DFT results

Task: estimate the DFT (PBEsol) result for BaSrZr2O6 (space group Imm2) (at p = 20 GPa).
Answer: average electron effective mass 0.65 m_0

Task: estimate the optB88-vdW result for NiAs-type PtSn.
Answer: density of states at the Fermi level 0.391 states/eV per atom and average vF 9.304 10⁵ m/s

Q: What does PBE+U give for Ni4MnVO8 (space group Imm2)?
A: The net spin moment is 0.29 Bohr magnetons per atom.

Q: What does PET-OMAD-S (machine-learned potential) give for BeHg3S3Se (space group R3m)?
A: The elastic stiffness constant C44 is 15.54 GPa, the ν_VRH is 0.384, the polycrystalline longitudinal elastic wave velocity vl is 3.323 km/s, the polycrystalline shear wave velocity is 1.440 km/s and the Debye temperature (elastic) is 170.2 K.

Task: estimate the DFT (PBE) result for ordered Sc0.8Al0.2N (space group R-3m) (remark: doubtful: it includes the strain energy of another functional's geometry).
Answer: formation enthalpy -1.73 eV per atom

Task: estimate the GFN1-xTB (tight binding) result for Ag2I3 (space group R-3c).
Answer: near-Fermi-level density of states (DOS, window half-width ≈ 0.2 eV) 1.025 states/eV per atom, elastic stiffness constant C11 58.92 GPa, elastic stiffness constant C12 52.73 GPa, elastic stiffness constant C13 44.31 GPa, elastic stiffness constant C33 57.08 GPa and elastic stiffness constant C44 -26.58 GPa

Task: estimate the DFT-LDA result for simple cubic bismuth.
Answer: near-Fermi-level density of states (DOS, window half-width ≈ 0.2 eV) 0.533 states/eV per atom, average vF 17.59 10⁵ m/s, Hill shear modulus 19.93 GPa, E_Hill 53.59 GPa, elastic stiffness constant C11 148.3 GPa and elastic stiffness constant C12 12.14 GPa
In experiments on Bi (R-3m), the shear modulus is 12 GPa (static) and the Young's modulus is 32 GPa (in tension).

Task: estimate the SevenNet-0 (machine-learned potential) result for TaSbO5 (space group Pm) (ε_biax = -0.8% in the (100) plane) (remark: doubtful).
Answer: energy difference ΔE with respect to the unstrained lattice 1.795 meV per atom and direction-averaged in-plane stress σip (positive for tension) -2.324 GPa

Task: estimate the MACE-MPA-0 (machine-learned potential) result for YInN2 (space group P3m1).
Answer: incompressibility 148 GPa

Task: estimate the DFT (PBE) result for ordered ZnTe0.5Se0.5 (space group P-4m2) (ε_biax = +1% in the (100) plane).
Answer: volume per atom 26.8 A^3/atom

Task: estimate the DFT (PBEsol) result for GaAl5PAs5 (space group Cm).
Answer: formation enthalpy -0.43 eV per atom

Task: estimate the TPSS result for cubic BaTiO3 (space group Pm-3m) (remark: doubtful).
Answer: hole conductivity effective mass (directional harmonic mean) 1.157 m_0

Q: What does DFT (PBEsol) give for SiO2 (space group P6422)?
A: The calculated band gap is 5.56 eV.
In experiments on SiO2 (amorphous, fused silica), the band gap is 9.0 eV (298 K).

Task: estimate the HSE06@PBE result for MoSSe (space group P-6m2).
Answer: calculated smallest direct gap 1.403 eV

Task: estimate the vdW-DF-C09 result for Zr6FeTe2 (space group P-62m).
Answer: calculated band gap 0.00 eV

Task: estimate the GLLB-SC result for CABB double perovskite.
Answer: average electron effective mass 0.29 m_0

Task: estimate the SevenNet-l3i5 (machine-learned potential) result for PtNiGeSi (space group Pmn21).
Answer: incompressibility 149 GPa

Q: What does r2SCAN meta-GGA give for PdRuOs4 (space group Cmme)?
A: The largest local magnetic moment (spin contribution) is 0.952 μ_B.

Task: estimate the DFT (PBE) result for ordered Ta0.5Nb0.5Ni3 (space group P4/mmm).
Answer: theoretical density 10.39 g/cc, average nearest-neighbor distance ⟨dNN⟩ 2.600 Å, lattice parameter a 3.682 Å, lattice parameter c 7.380 Å and mean Ni-site bond distance (CN = 12) 2.605 Å

Q: What does DFT-LDA give for ordered PdSn0.5Ge0.5 (space group Pmn21)?
A: The near-Fermi-level density of states (DOS, window half-width ≈ 0.2 eV) is 0.235 states/eV per atom.

Task: estimate the vdW-DF result for Mg2SSe (space group R-3m).
Answer: lowest zone-center optical phonon frequency (negative if imaginary) 119.8 1/cm

Task: estimate the DFT-LDA result for In4O4SeS (space group P-6m2) (ε_biax = -1% in the (0001) plane).
Answer: energy difference ΔE with respect to the unstrained lattice 2.164 meV per atom and direction-averaged in-plane stress σip (positive for tension) -2.172 GPa

Q: What does DFT (PBEsol) give for ZrNb4VN6 (space group P3m1)?
A: The volume per atom is 10.4 A^3/atom.

Q: What does MACE-MPA-0 (machine-learned potential) give for Ir3O8 (space group Cmmm)?
A: The lowest zone-center optical phonon frequency (negative if imaginary) is -96.52 1/cm.